Crystal & Space group & Case & Method & Average nearest-neighbour interatomic distance [Å] & Vertical distance between the top and bottom atoms [Å] & Mean interlayer spacing ⟨d⟩ [Å] \\
\hline
ZrPbPBr & Pmn2₁, no. 31 & 2D sheet, 2L & PBE+D3(BJ) & 2.659 & 16.61 & 9.103 \\